First-principles data

ordered Ga0.2Al0.8N (No. 82) (pressure: 10 GPa) was studied in HSE06+BSE, where its refractive index at 589 nm with excitons equals 2.202.

Al2Ga2AsSb3 (No. 156) (biaxial ε∥ = +2%, (11-20) plane) was studied in PET-MAD-S 1.6 (machine-learned potential), where its energy relative to the unstrained cell equals 7.625 meV/atom and its mean in-plane stress, positive in tension equals 2.152 GPa.

Within WC, AlB2P3 (No. 156) is found to have a calculated smallest direct gap of 1.465 eV.

Au2Si (Cmcm) was studied in WC, where its density of states within about 0.2 eV of the Fermi level equals 0.198 states/eV per atom.

Within PET-MAD-S 1.6 (machine-learned potential), InZnRh2 (No. 123) is found to have a bulk modulus of 161 GPa.

Within DFT (PBEsol), RbHS (No. 63) (relaxed at 3 GPa from an Ama2 cell) is found to have an enthalpy relative to the Cmcm structure of 0.000 meV/atom.

Mo2Ti3Si2C7 (No. 160) (biaxial ε∥ = -2.25%, (0001) plane) was studied in DFT (PBEsol), where its lowest optical phonon at the zone centre (negative if imaginary) equals -38.04 cm⁻¹.

Within DFT (PBEsol), CdZn2S2Se (C222) is found to have a lowest optical phonon at the zone centre (negative if imaginary) of 27.62 cm⁻¹.